Calculated properties

crystal	space group	case	theory	remark	result
Cd₆MgSe₈Zn	I4̄m2	-	hybrid DFT (HSE06)	-	theoretical largest energy gap near the Fermi level 1.782 eV; theoretical energy of the lowest unoccupied state relative to the highest occupied state 1.782 eV
PtSeTe	P3m1	neutral Se vacancy (site 4 of 5), 45-atom cell	rVV10	-	DOS near EF (about ±0.4 eV) 0.404 states/eV per atom
TiCu2Al	P63/mmc	(10-10) surface, 10.6 Å film	optPBE-vdW	doubtful: it includes the strain energy of another functional's geometry	γ_surf 2.18 J m-2
D022 Al₃V	I4/mmm	manganese dopant on an aluminum site (site 1 of 2), 6.67% Mn doping	DFT (r2SCAN)	-	unit cell dimension a 3.762 Å; length of lattice vector c 8.199 Å; ⟨dNN⟩ (dopant site, 12-fold coordination) 2.736 Å; atomic volume change ΔΩ/Ω0 0.457 %